First-principles data

CCSD(T)//ωB97X-D3(BJ) gives the gas-phase abstraction HfI4 + GeH3 → HfI3 + GeH3I (remark: the same calculation in ωB97M-V missed its lab check on transition metals' reaction enthalpies; strong spin-orbit coupling is left out) an enthalpy of reaction at 298 K of 73.5 kJ/mol.

DFT (r2SCAN) gives an O atom (bonded to 3 In; 3.83 Å from the defect) at an O vacancy holding two H (charge 0; as two H on metals; the missing O was bonded to 2 In and 1 Zn; nearest metals Zn at 1.9 Å, In at 2.2 Å, In at 2.4 Å, Zn at 3.2 Å and In at 3.4 Å) in amorphous In-Zn oxide (In:Zn = 5:1) (remark: not checked against measurements; a learned potential made the glass; the structure isn't a minimum in HSE06; with the core hole its sign may differ) an O 1s binding energy shift without final-state effects, relative to the O average in the defect-free film of -0.11 eV and an initial-state O 1s core-level binding energy shift relative to the same atom in the defect-free structure of -0.01 eV.

HISS gives an O vacancy near the interface of amorphous HfO2 on amorphous SiO2 (model 2) (1.0 Å into the amorphous HfO2 from interface 1, total charge 0, reaction: the O vacancy + H2 → 2 H on its cations) (remark: one path at one site in one model; the H2 is bound to the site; not checked against measurements) a forward reaction barrier of 0.12 eV, an activation energy for the reverse reaction, E_a,r of 1.46 eV and a ΔE = E_final − E_initial of -1.34 eV.

r2SCAN+rVV10 predicts that an anatase TiO2/SnO2 (001) superlattice (5 and 1 cation planes in turn, stress-free, space group I-4m2) (remark: not checked against measurements) has an average Ti bond length of 1.952 Å, a minimum bond length around Ti of 1.938 Å, an effective number of neighbours coordinating titanium of 6, a largest Ti displacement magnitude u_max from ideal positions of 0.15 Å, an average Sn bond length of 2.022 Å and a minimum bond length around Sn of 1.986 Å.

r2SCAN+rVV10 gives 3/4-ML F-covered GaN(0001) (ML = one F per top Ga) after uptake of 1.0 HF per nm² (1.05 nm² cell) (remark: from a provisional projection; the polar slab has an unscreened field) a mean F-Ga ICOHP for added F bonded to 3 Ga of -2.64 eV and an ICOBI bond index of the F–Ga bonds, averaged over added F with Ga coordination number 3 of 0.25.

r2SCAN on HSE06 geometries predicts that N on P's site next to a vacancy of P in zinc-blende GaP (space group F-43m) (charge 0, spin 1/2, about C1 symmetry, nucleus: N with 4 Ga at 2.03 to 2.06 Å, part of the defect, 2.06 Å from the atom with the most spin) (remark: this charge is never the stable one; in a test radical the isotropic part was over 25% off the all-electron value) has an a_iso(¹⁴N) of 38.2 MHz and an axial part b of the ¹⁴N hyperfine interaction (A∥ = a_iso + 2b) of 3.16 MHz.

hybrid DFT (HSE06) predicts that a defect pair of nitrogen substituting for oxygen and lithium substituting for gallium in beta-Ga2O3 (space group C2/m) (charge 0, spin 1/2, on the O site with 3 Ga at a mean 1.91 Å and the Ga site with 6 O at a mean 2.00 Å, about C1 symmetry, nucleus: Ga with 3 O at 1.80 to 1.85 Å and 1 N at 1.94 Å, 1.94 Å from the atom with the most spin) (remark: the isotropic part lacks core polarization) has a gallium-69 contact hyperfine constant of -98.9 MHz and a b(⁶⁹Ga) (axial hf term, A∥ = a + 2b) of 3.47 MHz.

ωB97M-V/SMD//B3LYP-D4 predicts that the aqueous Zr(OH)3-OZr(OH)3 + HF + H3O⁺ reaction (Zr–O cleavage, ZrO2 cluster model) (3 further explicit waters, etchant at 1 mol/L, its parts already together, a path on which the metal first binds the new group) (remark: this method missed its lab check; includes the metal's uptake of water; the metal may hold too few waters; forms with a further bridge, which can be much lower, were left out) has a Gibbs free energy of the product complex relative to the separated reactants at 25 °C of -165.6 kJ/mol.

rev-vdW-DF2//r2SCAN+rVV10 gives the reaction Zn(CF3COO)* + F* + CF3COOH(g) → Zn(CF3COO)2* + HF(g) at a top Zn atom (originally bonded to 5 F) on ZnF2(110) (1.65 nm² cell) (remark: not checked against measurements; a state may be metastable) an energy change on ligand uptake of 0.09 eV.

harmonic transition-state theory on optB88-vdW//rev-vdW-DF2 gives *CH3CH2OH → *CH3CHOH + *H on Ir(111) predosed with chlorine to 7.8 atoms nm⁻² (1.03 nm² cell) (remark: the same calculation in rev-vdW-DF2 missed its lab check on clean surfaces' barriers; the layer rearranges into a higher form than its reference, and a lower one may exist; the search may have missed a lower arrangement of the layer; the barrier may be too low, as DFT didn't follow the whole path) a 200 °C forward rate constant, log10(k/s⁻¹) of 3.0, a 300 °C forward rate constant, log10(k/s⁻¹) of 4.7 and a 400 °C forward rate constant, log10(k/s⁻¹) of 5.9.

PBEsol (partly with r2SCAN force constants) + T-matrix and Boltzmann transport predicts that a substitutional bromine impurity in Si (charge +2, 1 unpaired electron, no free-carrier scattering) (remark: the same calculation in r2SCAN missed its lab check on dopants that give free carriers; leaves out scattering by the defect's spin or reorientation; from a small supercell, whose images affect the defect strongly) has a critical defect concentration for a 10% drop in κ_L at 300 K of 2.5e+18 cm⁻³ and a critical defect concentration for a 50% drop in κ_L at 300 K of 5.5e+19 cm⁻³.

harmonic transition-state theory on RPBE//rev-vdW-DF2 gives the reaction Ti(N(CH3)2)2Cl2* → Ti(N(CH3)2)2Cl* + Cl* on Al-terminated Al3Ti(110) precovered with 8.6 C per nm² (1.4 nm² cell) (remark: the surface itself rearranges; the layer rearranges into a lower form than its reference; it may split as it lands; the layer has a lower arrangement that the search missed; the barrier may be too high, as the path starts above the reactants' lowest state; counts from the reactant's rearranged layer; may include a further rebuilding of the surface; the barrier may be too low, as DFT didn't follow the whole path) a 200 °C forward rate constant, log10(k/s⁻¹) of 10.1, a 300 °C forward rate constant, log10(k/s⁻¹) of 10.7 and a 400 °C forward rate constant, log10(k/s⁻¹) of 11.0.

HSE06 on r2SCAN geometries predicts that a Ga atom (neighbours O at 1.84, 1.89 and 1.89 Å; H at 1.60 Å; nearest metal Zn at 2.84 Å; 1.6 Å from the defect) at an O vacancy holding one H (charge 0; as H on metal; the missing O was bonded to 2 Ga and 2 Zn; nearest metals Ga at 1.7 Å, Ga at 1.9 Å, Zn at 2.2 Å, Zn at 2.4 Å and Zn at 3.5 Å) in amorphous Ga-Zn oxide (Ga:Zn = 1:1) (remark: a learned potential made the glass; this form is never the stable one in HSE06) has a N_s↑ − N_s↓ in the atom's PAW sphere of 0.015 electrons, a p-orbital spin population in the atom's PAW sphere of 0.020 electrons and a d-projected spin population within the atomic PAW sphere of 0.003 electrons.

ωB97X-D3(BJ) predicts that the reactant complex of the gas-phase oxidative addition TaHCp2 + SiH4 → TaH2(SiH3)Cp2 (triplet) has an interatomic distance R(Si-H) for the bond cleaved during the reaction of 1.48 Å, a Si–H Mayer BO (bond cleaved in the reaction) of 0.92, a d(Ta–Si) for the bond formed by the reaction of 3.97 Å, a Mayer bond order of the new Ta–Si bond made by the reaction of 0.06, a d(Ta–H) for the bond formed by the reaction of 3.38 Å and a Mayer bond order of the new Ta–H bond made by the reaction of 0.02.

G0W0@ωB97X-D3(BJ)//ωB97X-D3(BJ) predicts that gaseous GaH3(OH2) (name: aquatrihydridogallium) has a binding energy of occupied level 1, counted from the highest, with levels of like energy grouped of 10.5 eV.

PW6B95-D3(BJ)//ωB97X-D3(BJ) predicts that the vapor-phase exchange reaction [Co(acac)2] + SiH2Cl2 → [Co(acac)Cl] + SiH2ClOC(CH3)(CHC(CH3)(O)) (acac: acetylacetonate) (remark: not checked against measurements) has an enthalpy of reaction at 298 K of 48.1 kJ/mol.

r2SCAN-D4//ωB97X-D3(BJ) gives the encounter complex of CoH(PF3)3 and CH3CH2I en route to the oxidative-addition product CoH(C2H5)I(PF3)3 in the gas phase (singlet) (remark: not checked against measurements) a H_rel (298 K, separated reactants as zero) of -113.2 kJ/mol.

r2SCAN on HSE06 geometries gives a defect pair of antisite silicon on the nitrogen sublattice and oxygen substituting for nitrogen in β-Si3N4 (space group P63/m) (charge -1, spin 1/2, on the N site with 3 Si at a mean 1.74 Å and the N site with 3 Si at a mean 1.74 Å, about C1 symmetry, nucleus: Si with 3 N at 1.75 to 1.78 Å, with the most spin) a local spin population from Voronoi analysis of 0.419 electrons.

r2SCAN+rVV10 predicts that the band of the rock of CH3 bonded to Si (the higher in wavenumber of 2 such; 2 modes per cell) at the reacting site after the step SiMe2(NMe2)2 → SiMe2(NMe2)* + NMe2* on bare α-Al2O3(0001) (1.4 nm² cell) (remark: not checked against measurements; other bonds also changed, which the equation doesn't show; the product may have lower forms) has an infrared band strength per cell for out-of-plane polarisation of 75 km/mol.

transition-state theory on r2SCAN+rVV10 predicts that one H2 molecule in SnO2 (amorphous) (at one cell's bottleneck, in a ring of 5 Sn and 5 O atoms, centred 1.66 Å from the nearest atom of the undisturbed glass, closest contact H to O 1.70 Å) (remark: not checked against measurements; a learned potential made the glass; for the intact gas, which may also react with the glass; uncertain by an order of magnitude or more; a real film may be far more permeable) has a log10 P at 25 °C for that cell (dilute-gas permeability P in mol/(m·s·Pa)) of -38.8, a log10 P at 200 °C for that cell (dilute-gas permeability P in mol/(m·s·Pa)) of -29.5 and a log10 P at 400 °C for that cell (dilute-gas permeability P in mol/(m·s·Pa)) of -24.8.

LAK ΔSCF on r2SCAN geometries gives an In atom (neighbours O at 2.11, 2.12, 2.16, 2.19, 2.29 and 2.35 Å; nearest metal Ga at 3.05 Å; 2.94 Å from the defect) at interstitial H (charge +1; as a hydroxyl; nearest metals Ga at 2.4 Å, Ga at 2.4 Å, Ga at 2.4 Å, In at 2.8 Å and In at 2.9 Å) in amorphous oxide of In and Ga in the atomic ratio 2:1 (remark: not checked against measurements; a learned potential made the glass; without the cell's charged background, about 0.2 eV higher per unit of positive charge) an In 3d chemical shift in binding energy, referenced to the average of all In sites in the defect-free film of 0.17 eV.

PBE0-D3(BJ)//ωB97X-D3(BJ) predicts that the gas-phase oxidative addition Rh(Me-amd)(CO)2 + SiH2Cl2 → RhH(Me-amd)(SiHCl2)(CO)2 (Me-amd: N,N'-dimethylacetamidinate) (remark: the same calculation in ωB97M-V missed its lab check on transition metals' reaction enthalpies) has an enthalpy of reaction at 298 K of -36.4 kJ/mol.

PBEsol on HSE06 geometries predicts that Sc on Al's site next to Ti on Al's site in wurtzite AlN (space group P63mc) (charge -1, spin 1, about Cs symmetry, nucleus: Ti with 4 N at 2.03 to 2.22 Å, part of the defect and with the most spin) has a local spin population from Voronoi analysis of 1.244 electrons.

DFT (r2SCAN) predicts that interstitial O in HfO2 (space group Pca21) (charge 0, at a 3-fold site of O, C1 symmetry, local vibrational mode: the only one, mainly a stretch of O-O) has a KE(defect O)/KE(mode) of 0.54 and a fractional contribution to the kinetic energy of the mode from one oxygen atom located 1.45 Å from the defect oxygen of 0.44.